1. Na2UO4 in Pbam, (100) surface, 11.4 Å film: HISS+SOC IP 7.2 eV
2. MgPtPdGe in F-43m: v2-sregTM near-Fermi-level density of states (DOS, window half-width ≈ 0.4 eV) 0.448 states/eV per atom
3. orthorhombic Cu2SnTe3 in Imm2, orthorhombic, (1 0 0) facet, t_film = 4.3 Å: PBEsol (remark: doubtful: this method may have relaxed the cell to another structure than the given one) near-Fermi-level density of states (DOS, window half-width ≈ 0.2 eV) 0.217 states/eV per atom
4. cubic Ir2ZnGa in Fm-3m, cubic, neutral missing gallium atom (V(Ga)), 32-atom supercell, elemental reference states: MS-B86bl (remark: doubtful: it includes the strain energy of another functional's geometry) ΔEf 3.8 eV
5. rhombohedral MnHfF6 in R-3, rhombohedral, tantalum-for-hafnium substitution (Ta(Hf)), site fraction 1/4: r2SCAN calculated occupied-unoccupied gap 1.058 eV
6. cubic ScPdNiGa in F-43m, cubic: r2SCAN+rVV10 near-Fermi-level density of states (DOS, window half-width ≈ 0.4 eV) 0.560 states/eV per atom
7. tetragonal BaTiO3 in P4mm, Zr substituting for Ti, 1 in 8: optPBE-vdW calculated largest gap near EF 2.018 eV, calculated occupied-unoccupied gap 2.018 eV; vs measured: undoped BaTiO3 (P4mm): band gap 3.15 eV
8. tetragonal Li2BaAs2 in I4/mmm, tetragonal, (1 0 0) facet, t_film = 11.2 Å: r2SCAN calculated band gap 0.5 eV
9. WC-type TaN, yttrium-for-tantalum substitution (Y(Ta)), site fraction 1/18: r2SCAN energy of substitution 1.8 eV
10. rhombohedral CaI2 in R-3m, rhombohedral, selenium-for-iodine substitution (Se(I)), site fraction 1/24: r2SCAN (remark: doubtful: differences from other cells or methods may come from unequal k-meshes, smearings or other settings) largest on-site spin moment 0.651 μB
11. W3MoS3Te5 in P1, Sb substituting for S (site 3 of 3), 1 in 6: PET-OMat-S (machine-learned potential) (remark: doubtful: it includes the strain energy of another functional's geometry) energy of substitution 1.9 eV
12. monoclinic CuAs7PS7Br in P2_1/c, monoclinic, tellurium-for-bromine substitution (Te(Br)), site fraction 1/4: HSE06+D3(BJ) energy of substitution 2.5 eV
13. Ag2CdGeS4 in Pmn21, P substituting for S (site 1 of 3), 1 in 16: HSE06 calculated occupied-unoccupied gap 0.941 eV, net μ_spin per cell 1 μB, largest on-site spin moment 0.274 μB
14. tetragonal CaPdMnGe2 in I-4m2, tetragonal, (1 0 0) facet, t_film = 4.1 Å: r2SCAN+rVV10 (remark: doubtful) spin polarization ratio near the Fermi energy -9.06 %
15. rhombohedral Mo3Se4 in R-3, rhombohedral, tellurium-for-selenium substitution (Te(Se)) (3-fold site), site fraction 1/16: r2SCAN calculated largest gap near EF 1.224 eV, calculated occupied-unoccupied gap 0.030 eV; vs measured: undoped Mo3Se4 (Chevrel phase, R-3): band gap 0 eV (a metal, no gap)
16. rhombohedral ordered AlP0.5As0.5 in R3m, rhombohedral, neutral phosphorus-on-arsenic antisite (P(As)) (site 2 of 4), 48-atom supercell, elemental reference states: HSE06 (remark: doubtful: it includes the strain energy of another functional's geometry) ΔEf -0.2 eV
17. tetragonal Mg3Sc4Hf in P4/mmm, tetragonal, neutral missing scandium atom (V(Sc)) (next to 8 Mg and 4 Sc), 32-atom supercell, elemental reference states: r2SCAN+D3(BJ)-ATM ΔEf 1.7 eV
18. tetragonal Mg5IrPt4 in P4/mmm, tetragonal, neutral missing iridium atom (V(Ir)), 40 atoms per supercell: r2SCAN mean radial displacement of the defect's first coordination shell (positive outward) -0.012 Å, maximum displacement of a host atom from its unrelaxed position 0.038 Å
19. double perovskite La2CoPtO6, neutral missing oxygen atom (V(O)) (site 2 of 3), 40-atom supercell, elemental reference states: PBEsol ΔEf 2.9 eV
20. rhombohedral ordered In0.75Ga0.25P0.25Sb0.75 in R3m, rhombohedral: PBEsol cell volume per atom 31 Å³ per atom
21. monoclinic ordered Ga0.5Al0.5P in P2/m, monoclinic, neutral missing phosphorus atom (V(P)) (next to 2 Al, 1 Ga and 1 P), 48-atom supercell, elemental reference states: PBEsol ΔEf 2.3 eV
22. cubic CrCo3 in Pm-3m, cubic, niobium-for-chromium substitution (Nb(Cr)), site fraction 1/8: LDA (remark: doubtful) net μ_spin per cell 0.119 μB
23. trigonal FePd2O6 in P-31m, trigonal, sheet, 3 ML: v2-sregTM largest on-site spin moment 1.772 μB
24. rhombohedral MgSnGe2O6 in R3, rhombohedral: vdW-DF2 bulk modulus B 51 GPa